First-principles data

Li₃YBi₂Se₂S₄ (P3̄m1)
functional: r2SCAN+D4
crystal density: 5.19 g cm⁻³

KNaSb₂S₄ (P2₁)
functional: r2SCAN+rVV10
crystal density: 3.48 g cm⁻³
energy relative to competing phases: 28 meV per atom
atomisation energy per atom: 3.31 eV per atom

KNaMg₂As₂ (P4mm)
functional: r2SCAN+rVV10
crystal density: 2.92 g cm⁻³
energy relative to competing phases: 16 meV per atom
atomisation energy per atom: 2.77 eV per atom

LiCaBi2I (P4/nmm)
functional: r2SCAN+rVV10
crystal density: 6.78 g cm⁻³
energy relative to competing phases: 59 meV per atom
atomisation energy per atom: 2.96 eV per atom
density of states at the Fermi level: 0.28 per eV per atom

TaON (I41md)
functional: r2SCAN+rVV10
crystal density: 8.98 g cm⁻³
atomisation energy per atom: 7.43 eV per atom

SrPrTeBr3 (P4mm)
functional: r2SCAN+rVV10
crystal density: 5.47 g cm⁻³
energy relative to competing phases: 95 meV per atom

MgThTe₃ (Cmcm)
functional: r2SCAN
crystal density: 6.89 g cm⁻³
atomisation energy per atom: 4.18 eV per atom

RbSbSeS (Cc)
functional: r2SCAN+rVV10
crystal density: 3.94 g cm⁻³
atomisation energy per atom: 3.18 eV per atom

(NO₂)BrF₆ (P2/m)
functional: r2SCAN+D4
crystal density: 3.06 g cm⁻³
energy relative to competing phases: 4 meV per atom

PbSeO₄ (Pmn2₁)
functional: r2SCAN
crystal density: 5.97 g cm⁻³
energy relative to competing phases: 31 meV per atom
atomisation energy per atom: 3.80 eV per atom
expt.: PbSeO4 (P21/c): density 6.37 g/cm³ (293 K)

AgGaSiSe₄ (P222₁)
functional: r2SCAN
crystal density: 4.84 g cm⁻³
energy relative to competing phases: 6 meV per atom
atomisation energy per atom: 3.46 eV per atom
expt.: AgGaSiSe4 (orthorhombic): density 5.003 g/cm³ (180 K, calculated from X-ray cell)

KNaTeO3 (R3)
functional: r2SCAN+rVV10
crystal density: 3.83 g cm⁻³
energy relative to competing phases: 64 meV per atom
atomisation energy per atom: 3.79 eV per atom

LuIr₃Si₂ (P6/mmm)
functional: r2SCAN
crystal density: 14.07 g cm⁻³
energy relative to competing phases: 94 meV per atom
atomisation energy per atom: 6.78 eV per atom
density of states at the Fermi level: 0.30 per eV per atom

BaZn₂PF₃ (P4mm)
functional: r2SCAN
crystal density: 4.87 g cm⁻³
energy relative to competing phases: 143 meV per atom
atomisation energy per atom: 3.89 eV per atom

Lu₂CdIn₄Sn (I4/mmm)
functional: r2SCAN+rVV10
crystal density: 9.32 g cm⁻³
energy relative to competing phases: 24 meV per atom
atomisation energy per atom: 3.48 eV per atom
density of states at the Fermi level: 0.36 per eV per atom

LiCu3Te2 (R-3m)
functional: r2SCAN
crystal density: 6.73 g cm⁻³
energy relative to competing phases: 63 meV per atom
atomisation energy per atom: 3.26 eV per atom

Yb₃SiO (Pnma)
functional: r2SCAN+rVV10
crystal density: 9.49 g cm⁻³
energy relative to competing phases: -15 meV per atom
atomisation energy per atom: 4.57 eV per atom
density of states at the Fermi level: 0.39 per eV per atom

ErGa₄ (Imma)
functional: r2SCAN
crystal density: 8.13 g cm⁻³
energy relative to competing phases: 28 meV per atom
density of states at the Fermi level: 0.31 per eV per atom

PbInNbS₂ (R3m)
functional: r2SCAN
crystal density: 6.90 g cm⁻³
energy relative to competing phases: 17 meV per atom
atomisation energy per atom: 4.33 eV per atom
density of states at the Fermi level: 0.22 per eV per atom

RbSrBi (Pnma)
functional: r2SCAN+rVV10
crystal density: 4.90 g cm⁻³
energy relative to competing phases: -49 meV per atom
atomisation energy per atom: 2.66 eV per atom

ThIrAu (P4/nmm)
functional: r2SCAN
crystal density: 16.09 g cm⁻³
atomisation energy per atom: 6.36 eV per atom
density of states at the Fermi level: 0.387 per eV per atom

NbP₃O₁₀ (P1̄)
functional: r2SCAN
crystal density: 2.84 g cm⁻³
energy relative to competing phases: 30 meV per atom
atomisation energy per atom: 5.60 eV per atom

Sr(SeCN)2 (C2/c)
functional: r2SCAN+rVV10
crystal density: 3.50 g cm⁻³
energy relative to competing phases: 264 meV per atom
atomisation energy per atom: 5.05 eV per atom

RbZnAs (P6₃/mmc)
functional: r2SCAN+rVV10
crystal density: 4.50 g cm⁻³
energy relative to competing phases: -84 meV per atom
atomisation energy per atom: 2.43 eV per atom